Compound, Case, Method, Remark, Result
Ruddlesden-Popper Sr3Ti2O7, "(001) film at 0% biaxial strain, space group I4/mmm", DD-PBE0 on r2SCAN+rVV10 geometries, not checked against measurements, calculated band gap 3.61 eV
polar orthorhombic (Pca21) HfO2 with Al on 6.25% of the cation sites and compensating vacancies on 1.56% of the O sites, "(001) epitaxial film, -1% biaxial strain, alloy modeled by one Hf30Al2O63 SQS", DFT-LDA, not checked against measurements, calculated band gap (counting any defect levels) 3.81 eV
"orthorhombic antipolar ZrO2 (space group No. 61, Pbca) containing scandium on 6.25% of its cation sites and charge-balancing oxygen vacancies on 1.56% of its O sites", "on a (111) polar-phase template at -1% epitaxial strain, in its own energetically favored orientation, one Zr30Sc2O63 quasirandom configuration", DFT-LDA, not checked against measurements, calculated band gap (counting any defect levels) 3.39 eV
"tetragonal P42/nmc phase of ZrO2 with Y (3.12% of cation sites) and Ga (3.12% of cation sites), charge-balanced by vacancies on 1.56% of the O sublattice", "zero pressure, one Zr30YGaO63 SQS", HSE06 on r2SCAN+rVV10 geometries, not checked against measurements, calculated band gap (counting any defect levels) 5.65 eV